DFT results

dielectric-dependent range-separated hybrid r²SCAN predicts that N_S in free-standing monolayer 1T-HfS₂ (remark: a shallow level, mostly set by the cell's size; depends on the cell's size; such values missed their lab check) has a trap level Et − Ev (1-/0) of 0.65 eV, a trap depth Ec − Et (1-/0) of 2.40 eV and a defect level ε(0/-1) with respect to the vacuum level of -6.84 eV.

HSE06 hybrid DFT predicts that an iron-on-gallium substitution in InGaZnO₄ [#10] (Ga and Zn ordered in rows, charge 0, spin 5/2, about Cs symmetry, nucleus: Ga with 5 O at 1.87 to 2.17 Å, 3.31 Å from the atom with the most spin, mean of 2 alike) (remark: the isotropic part lacks core polarization) has a gallium-69 contact hyperfine constant of 6.81 MHz and a Ga-69 dipolar hyperfine constant A_dip (A∥ = A_iso + 2A_dip) of 0.77 MHz.

r2SCAN meta-GGA predicts that an isolated [010] nanowire with a diameter of 0.45 nm, made of TiSi [#62] (4 atoms/cell, cell formula Ti₂Si₂) (remark: this method missed its lab check on elements' work functions; magnetic here, unlike the bulk, perhaps spuriously) has an electron work function of 3.74 eV.

r²SCAN+rVV10 gives the reaction Cl(g) → Cl(surface) on palladium (110) surface, bare before adsorption, with 9.3 × 10¹⁴ Cl atoms/cm² adsorbed (0.86 nm² surface cell) (remark: this method missed its lab check; a rebuilt layer, which a real surface needn't reach; its electronic state is in doubt; r2SCAN+rVV10's magnetism here may be an artefact) a mean energy change of the reaction on going from zero to this coverage of -3.05 eV.

transition-state theory on r²SCAN+rVV10 predicts that one adsorbed Pt atom on the bare (101̄0) surface of AlN (remark: this method missed its lab check on barriers; the program warned about an electronic state) has a site-to-site jump frequency per path along the second-easiest direction at 25 °C of 1.1e-15 s⁻¹, a site-to-site jump frequency per path along the second-easiest direction at 100 °C of 3.6e-10 s⁻¹, a site-to-site jump frequency per path along the second-easiest direction at 250 °C of 0.00069 s⁻¹ and a site-to-site jump frequency per path along the second-easiest direction at 400 °C of 2.1 s⁻¹.

r²SCAN ΔSCF on r²SCAN+rVV10 geometries gives a surface Ga atom (bonded to 3 Sb; 0.8 Å below the surface's top heavy atom; one of 6 alike) of bare GaSb(110) (remark: its calibration, in a metal, may not carry over; less sure, as electrons probably drifted into a level that the hole pulls down) a Ga 2p3/2 BE (vs. E_vac, one-point calibration to experiment) of 1121.76 eV.

r²SCAN+rVV10 predicts that initially bare α-Al2O3(0001), after adsorbing 5.1 HBr per nm² (1.37 nm² cell) (remark: from a provisional projection) has a mean ICOHP in the starting surface of the oxygen–aluminum back bonds that remain intact, surface O subsequently bonded to 1 added H of -5.83 eV and a ⟨ICOHP⟩ of intact O–Al backbonds, after modification, surface O with 1 added H of -3.98 eV.

ωB97M-V//ωB97X-D3(BJ) gives the gas-phase dissociation BCl2(NH2)⁺ → BCl2⁺ + NH2 (remark: not checked against measurements) a D(0 K) of 2.49 eV.

DFT-LDA predicts that polar orthorhombic (Pca21) Hf0.5Zr0.5O2 with Ga on 6.25% of the cation sites and compensating vacancies on 1.56% of the O sites (clamped to the polar phase's (001) plane at +3% biaxial strain, in its own lowest orientation, one quasi-random Hf15Zr15Ga2O63 cell) (remark: not checked against measurements) has a shortest lattice parameter of the pseudocubic cell of 4.888 Å, a pseudocubic lattice parameter bpc, with apc ≤ bpc ≤ cpc of 5.135 Å and a longest edge of the pseudocubic cell of 5.341 Å.

ωB97M-V//r²SCAN+rVV10 predicts that the reaction O-H* + Hf(NEtMe)4 → O-Hf(NEtMe)3* + HNEtMe (Hf(NEtMe)4 = tetrakis(ethylmethylamido)hafnium) at a full inhibitor layer of butylphosphonic acid (bound by BuPO3H2 + OH* → PC4H10O3* + H2O; 3.4 per nm²) on amorphous SiO₂ film surface with an areal OH density of 4.1/nm² (1.45 nm² supercell) (remark: not checked against measurements; from a constrained structure, not a true saddle; one patch of a glass that a learned potential made; the slab has a lower form) has an apparent activation energy relative to the separated reactants of 3.68 eV and a reaction barrier from the adsorbed state of 4.80 eV.

RPBE//r²SCAN+rVV10 predicts that thiophene adsorbed on pristine Cu(111) (0.88 nm² supercell) (remark: not checked against measurements) has an energy of molecular adsorption, with negative values meaning bound of 0.52 eV.

B2GP-PLYP-D3(BJ)//ωB97X-D3(BJ) gives the gas-phase dissociative electron attachment e⁻ + GeH3(tBu) → GeH3⁻ + tBu (remark: not checked against measurements) a thermochemical threshold at 0 K of 1.46 eV.

CCSD(T)//ωB97X-D3(BJ) gives the gas-phase dissociative ionization e⁻ + GaMe(OSiH3) → GaMe⁺ + SiH3O + 2 e⁻ (remark: not checked against measurements) a thermochemical threshold at 0 K of 11.09 eV.

r²SCAN+rVV10 with HSE06 band edges predicts that a fluorine-on-selenium substitution in 2H-WSe₂ (remark: this method missed its lab check) has a trap level Et − Ev (0/1+) of 0.85 eV, a trap depth Ec − Et (0/1+) of 0.65 eV, a trap level Et − Ev (1-/0) of 1.35 eV and a trap depth Ec − Et (1-/0) of 0.15 eV.

DD-RSH-CAM gives Si on Y's site in cubic Y2O3 [Ia-3] (on the 24d site with 6 O neighbours at a mean 2.28 Å) (remark: this charge state isn't settled) a dNN(Si–O) at q = -3 of 1.78 Å and a displacement of Si from the lattice site in charge state -3 of 0.98 Å.

PW6B95-D3(BJ) on a saddle from the learned potential OrbMol-v2 gives the gas-phase ligand exchange Rh(hfac)(CO)2 + Al(CH3)3 → Rh(CH3)(CO)2 + Al(hfac)(CH3)2 (hfac: hexafluoroacetylacetonate) (remark: not checked against measurements; DFT didn't confirm this saddle) an electronic energy of the transition state for step 2 of 2 on the singlet pathway relative to the separated reactants of -81.4 kJ mol⁻¹.